First-principles data

zinc-blende GaAs [F-43m], Ag on Ga's site, charge -1, spin 1/2, about C1 symmetry, nucleus: As with 4 Ga at 2.45 to 2.47 Å, 3.95 Å from the atom with the most spin | DD-PBE0 on HSE06 geometries (remark: sensitive to the k-mesh; the isotropic part lacks core polarization) | isotropic ⁷⁵As hyperfine coupling a 16.4 MHz | axial ⁷⁵As hyperfine coupling b (A∥ = a + 2b) 14.9 MHz